Calculated properties

crystal, symmetry, method, calculated min. direct gap [eV], calculated electronic band gap E_g with SOC included [eV], calculated SOC-corrected minimum direct gap [eV]
NbAgF6, P4_2/mcm, hybrid DFT (HSE06), 4.73, 4.59, 4.59